compound; symmetry; case; method; remark; result
HfZr7N8; P-6m2; O substituting for N (site 1 of 4), 12.5% O; BEEF-vdW; -; DOS within ~0.4 eV of EF 0.305 states/eV per atom
TiCu8; I4/mmm; Mn substituting for Cu (next to 10 Cu and 2 Ti), 1 in 24; DFT-PBEsol; -; "DOS within ~0.4 eV of EF 0.637 states/eV per atom; spin polarisation of the electronic states near the Fermi level -10.02 %; largest local spin magnetic moment μ_spin 1.428 Bohr magnetons"
TiW2NbSe8; P-6m2; neutral Ti-on-W antisite, 36-atom cell; MS-B86bl; -; DOS within ~0.4 eV of EF 0.446 states/eV per atom
palladium silicide; P4/nmm, No. 129; -; DFT-PBEsol; -; DOS within ~0.4 eV of EF 0.177 states/eV per atom
GaGe2Sb; I-42d, No. 122; neutral Ga-on-Sb antisite defect (Ga_Sb), 32-atom simulation cell; optB88-vdW; -; DOS within ~0.4 eV of EF 0.183 states/eV per atom
MnPd14Ga; P4/mmm; -; r²SCAN+rVV10; -; "DOS within ~0.4 eV of EF 1.049 states/eV per atom; spin polarisation of the electronic states near the Fermi level -11.89 %; largest local spin magnetic moment μ_spin 4.269 Bohr magnetons"
CoRu10Mo; R-3, No. 148; Ir-on-Co substitution (Ir_Co), substituted fraction x = 1/4; AM05; -; DOS within ~0.4 eV of EF 1.102 states/eV per atom
Pt5YAs; P4/mmm, No. 123; -; DFT-r2SCAN; -; DOS within ~0.4 eV of EF 0.250 states/eV per atom
Y3RhAl3Sn2; P31m; neutral Y interstitial, 27-atom cell; optB88-vdW; doubtful: a label or description may not fit the structure that was computed; DOS within ~0.4 eV of EF 0.499 states/eV per atom
Hf8In3GaC4; Imm2; -; DFT-PBEsol; -; "DOS within ~0.4 eV of EF 0.283 states/eV per atom; ΔH_mix relative to Hf2GaC (P63/mmc) and Hf2InC (P63/mmc) 5.662 meV per atom"
CoNbSi; P4/nmm, No. 129; -; DFT-PBEsol; -; DOS within ~0.4 eV of EF 0.538 states/eV per atom
Zn3Au2Cu16Pt3; C2, No. 5; far configuration; AM05; -; DOS within ~0.4 eV of EF 0.342 states/eV per atom